First-principles data

Calculations on RbYGeSe3 (P2_1/m) with r2SCAN+rVV10 yield a mean electron effective mass of 0.42 electron masses. Calculations on Y4BiTeSe2 (P2/m) with r2SCAN+rVV10 yield an elastic constant (C11) of 124 GPa, an elastic constant (C12) of 37.4 GPa, an elastic constant (C13) of 56.1 GPa, an elastic constant (C22) of 125 GPa, an elastic constant (C23) of 56.7 GPa and an elastic constant (C33) of 114 GPa.